Simulation summary

We ran r2SCAN+rVV10 on AgNa2I4 [Cm, monoclinic] and found that its total magnetic moment per atom is 0.00 μB per atom.

We ran r2SCAN+rVV10 on InTlSb2O8 [C2, monoclinic] and found that its bulk modulus K is 153 GPa.

We ran DFT (r2SCAN) on Ni3Mn2La [P6/mmm, hexagonal] (remark: the magnetic order is undecided) and found that its maximum atomic magnetic moment μ_max is 3.68 Bohr magnetons, its saturation magnetization is 1.06 T, its abs(P(E_F)) is 34 % and its energy gain of the FM state over the most stable alternative spin configuration is 2 meV per magnetic atom.

We ran DFT (PBE) on calcite-type InBO3 [R-3c] and found that its formation energy per atom is -2.02 eV atom⁻¹.

We ran DFT (r2SCAN) on Ga2Fe2SiN5 [C2, monoclinic] and found that its computed energy gap is 0.00 eV.

We ran hybrid DFT (HSE06) on chromium antimonate [I41md, tetragonal] and found that its lowering of the HSE06 energy gap when all spins are set parallel is 0.10 eV and its HSE06 band gap E_g for ferromagnetic ordering is 2.65 eV.

We ran DFT (r2SCAN) on NbMg2N3 [Cmc21, orthorhombic] and found that its density ρ is 3.86 g/cm3, its energy relative to the most stable decomposition products is 44 meV/atom and its cohesive energy per atom is 5.23 eV atom⁻¹.

When Nb5K3O10 [C2, monoclinic] is calculated with DFT (r2SCAN), the total magnetic moment per atom is 0.00 μB per atom.

We ran DFT (r2SCAN) on LuRbF4 [P21/m, monoclinic] and found that its computed energy gap is 7.58 eV.

When Pd2BiO4 [I41/a, tetragonal] is calculated with r2SCAN+rVV10, the bulk modulus K is 164 GPa.

When PtCa6I10 [P-3m1, trigonal] is calculated with DFT (r2SCAN), the total magnetic moment per atom is 0.00 μB per atom.

When thallium magnesium chloride [Cmcm, orthorhombic] is calculated with r2SCAN+rVV10, the total magnetic moment per atom is 0.00 μB per atom.

When SnAuCa [Imm2, orthorhombic] is calculated with DFT (r2SCAN), the density ρ is 8.20 g/cm3, the energy relative to the most stable decomposition products is 6 meV/atom, the cohesive energy per atom is 3.72 eV atom⁻¹ and the electronic density of states at the Fermi level N(E_F) is 0.33 per eV per atom.

We ran DFT (r2SCAN) on NaSr5Si2Bi [Imm2] and found that its formation energy per atom is -0.58 eV atom⁻¹.

We ran hybrid DFT (HSE06) on Ge2As2Te [Cmc21, orthorhombic] and found that its computed energy gap is 0.58 eV.

We ran r2SCAN+rVV10 on MnCaI4 [C2/m, monoclinic] and found that its density ρ is 4.52 g/cm3, its energy relative to the most stable decomposition products is 18 meV/atom and its cohesive energy per atom is 3.23 eV atom⁻¹.